formula; theory; remark; thermodynamic threshold energy at 0 K [eV]
gas-phase dissociative electron attachment e⁻ + SnEt2Cl2 → SnEt2Cl⁻ + Cl; CCSD(T)//ωB97X-D3(BJ); not checked against measurements; 1.73
gas-phase ion-pair formation e⁻ + CoCp(SMe2) → CoCp⁻ + Me2S⁺ + e⁻; ωB97M-V//ωB97X-D3(BJ); "not checked against measurements; a structure keeps a stray imaginary mode"; 9.26
gas-phase dipolar dissociation e⁻ + SnCl₄(PH₃) → SnCl₄⁻ + PH₃⁺ + e⁻; CCSD(T)//ωB97X-D3(BJ); not checked against measurements; 7.51
dissociative electron capture by ZrCl₃(NiPr₂) in the gas phase giving ZrCl₃ + NiPr₂⁻; ωB97M-V//ωB97X-D3(BJ); not checked against measurements; 3.21